HSE06 run on interstitial Zn near the interface of amorphous HfO2 on amorphous In3GaZn2O8, 2.7 Å into the amorphous In3GaZn2O8 from interface 2, bonded to 4 O at charge +2 (remark: one site in one model; shallow levels aren't counted) finished: thermodynamically stable charge state for all Fermi levels in the gap of amorphous In3GaZn2O8 = 2 e